Computed values

Within LDA, (Zn, Si) co-doped layered hexagonal AlN with 16.7% Zn and 16.7% Si on the cation sites, layers held flat (in-plane lattice fixed to that of wurtzite (0001) at -3% biaxial strain, one Al<sub>32</sub>Zn<sub>8</sub>Si<sub>8</sub>N<sub>48</sub> special quasirandom structure) (remark: not checked against measurements) is found to have an energy relative to the wurtzite film of 682.0 meV per formula unit. Within r2SCAN, (Zn, Zr) co-doped layered hexagonal AlN with 16.7% Zn and 16.7% Zr on the cation sites, layers held flat (in-plane lattice fixed to that of wurtzite (0001) at +1% biaxial strain, one Al<sub>32</sub>Zn<sub>8</sub>Zr<sub>8</sub>N<sub>48</sub> special quasirandom structure) (remark: not checked against measurements) is found to have an energy relative to the wurtzite film of 259.6 meV per formula unit. (Zn, Hf) co-doped layered hexagonal AlN with 8.33% Zn and 8.33% Hf on the cation sites, layers held flat (in-plane lattice fixed to that of wurtzite (0001) at +3% biaxial strain, one Al<sub>40</sub>Zn<sub>4</sub>Hf<sub>4</sub>N<sub>48</sub> special quasirandom structure) was studied in r2SCAN (remark: not checked against measurements), where its energy relative to the wurtzite film equals 177.5 meV per formula unit.